First-principles data

Crystal & Symmetry & Case & Method & Remark & Result \\
\hline
FeHfSi & Pnma, No. 62 & same cell size and shape as HfPdSi & DFT-PBEsol & - & average nearest-neighbour interatomic distance 2.491 angstrom; mean distance between the iron site and the 12 closest atoms 2.786 angstrom \\
AsV & P6$_{3}$/mmc, No. 194 & same cell size and shape as VP & DFT-PBEsol & - & average nearest-neighbour interatomic distance 2.369 angstrom; mean distance between the arsenic site and the 6 closest atoms 2.369 angstrom \\
BN & Fmm2, No. 42 & +1% (010) biaxial strain, out-of-plane dimension fixed & rev-vdW-DF2 & - & average nearest-neighbour interatomic distance 1.465 angstrom; shortest N nearest-neighbour distance 1.465 angstrom; distance from N to its farthest first-shell neighbor 1.465 angstrom \\
ordered InP$_{0.5}$As$_{0.5}$ & P$\bar{4}$m2, No. 115 & same cell size and shape as In$_{2}$PSb & DFT-PBEsol & - & average nearest-neighbour interatomic distance 2.667 angstrom; mean distance between the arsenic site and the 4 closest atoms 2.711 angstrom \\
NaO3Br & R3m & - & DFT-r2SCAN & doubtful & average nearest-neighbour interatomic distance 1.818 angstrom \\
BInTi$_{2}$ & P6$_{3}$/mmc, No. 194 & same cell size and shape as Ti$_{2}$InC & DFT-PBEsol & - & average nearest-neighbour interatomic distance 2.345 angstrom; mean distance between the boron site and the 6 closest atoms 2.146 angstrom \\
GaN$_{2}$Y & P$\bar{4}$m2, No. 115 & +1.5% (110) biaxial strain, out-of-plane dimension fixed & DFT-PBEsol & - & average nearest-neighbour interatomic distance 2.087 angstrom; shortest Ga nearest-neighbour distance 2.039 angstrom; distance from Ga to its farthest first-shell neighbor 2.039 angstrom \\
rock-salt ZrC & Fm-3m & +3.38% shear strain between [110] and [001] & DFT-PBEsol & - & average nearest-neighbour interatomic distance 2.335 angstrom; shortest Zr nearest-neighbour distance 2.335 angstrom; distance from Zr to its farthest first-shell neighbor 2.335 angstrom \\
face-centered cubic Ag & - & -3% (001) biaxial strain, out-of-plane dimension fixed & DFT-PBEsol & - & average nearest-neighbour interatomic distance 2.780 angstrom; shortest Ag nearest-neighbour distance 2.780 angstrom; distance from Ag to its farthest first-shell neighbor 2.823 angstrom \\
HfNbC2 & P4/mmm & on the lattice of TaNbC2 & DFT-PBEsol & - & average nearest-neighbour interatomic distance 2.222 angstrom; mean distance between the hafnium site and the 6 closest atoms 2.223 angstrom \\
fluorite-type Ga$_{2}$Pt & - & shear strain of +2.25% between the [110] and [001] directions & DFT-PBEsol & - & average nearest-neighbour interatomic distance 2.557 angstrom; shortest Pt nearest-neighbour distance 2.557 angstrom; distance from Pt to its farthest first-shell neighbor 2.570 angstrom \\
Al$_{2}$RhTi & P4/mmm, No. 123 & same cell size and shape as TiAgAl$_{2}$ & DFT-PBEsol & - & average nearest-neighbour interatomic distance 2.783 angstrom; mean distance between the rhodium site and the 12 closest atoms 2.814 angstrom \\